Calculated properties

Compound & Space group & System & Theory & Remark & Threshold defect concentration (10% decrease in lattice thermal conductivity κ_lat, 300 K) [cm⁻³] & Threshold defect concentration (50% decrease in lattice thermal conductivity κ_lat, 300 K) [cm⁻³] \\
\hline
3C-silicon carbide & No. 216 & interstitial fluorine (Fᵢ), charge state +1, free-carrier scattering neglected & r²SCAN + T-matrix and Boltzmann transport & this method missed its lab check on dopants that give free carriers; the defect's scattering is probably a little low; may not be converged in the phonon mesh; rough, as an atom is too loosely held to be harmonic & 1e+19 & 2e+20 \\